First-principles data

formula	symmetry	system	theory	result
B3 ZnO	-	uniaxially strained by +2% along [001]	PBE+D3(BJ)	strain energy 1.009 meV per atom; tension-positive uniaxial stress 1.318 GPa
BaAlSiH	P3m1	-2.4% uniaxial deformation along [0001], cell otherwise fixed	revPBE+D3(BJ)	strain energy 2.507 meV per atom; tension-positive uniaxial stress -1.582 GPa
Ge2Si	I41/amd	+2% biaxial strain in the (001) plane	Tersoff (force field)	strain energy 8.052 meV per atom; average in-plane stress (σ$_{xx}$ + σ$_{yy}$)/2 (tensile > 0) 2.898 GPa
rock-salt ZrN	Fm$\bar{3}$m	+3.6% (001) biaxial strain, out-of-plane dimension fixed	PET-OMAD-S (machine-learned potential)	strain energy 52.25 meV per atom; average in-plane stress (σ$_{xx}$ + σ$_{yy}$)/2 (tensile > 0) 17.87 GPa
Zn$_{2}$SSe	P$\bar{4}$m2	under biaxial strain of -1% in the (001) plane	PET-OMAD-S+D3(BJ) (machine-learned potential)	strain energy 1.054 meV per atom; average in-plane stress (σ$_{xx}$ + σ$_{yy}$)/2 (tensile > 0) -0.846 GPa
face-centered cubic Au	-	under biaxial strain of +2% in the (001) plane	EAM (force field)	strain energy 2.327 meV per atom; average in-plane stress (σ$_{xx}$ + σ$_{yy}$)/2 (tensile > 0) 1.000 GPa
MoPt	Pmma	under biaxial strain of +0.75% in the (010) plane	MEAM (force field)	strain energy 2.579 meV per atom; average in-plane stress (σ$_{xx}$ + σ$_{yy}$)/2 (tensile > 0) 3.600 GPa
RbO$_{3}$Br	R3m	under biaxial strain of -1% in the (0001) plane	DFT (PBEsol)	strain energy 0.715 meV per atom; average in-plane stress (σ$_{xx}$ + σ$_{yy}$)/2 (tensile > 0) -0.490 GPa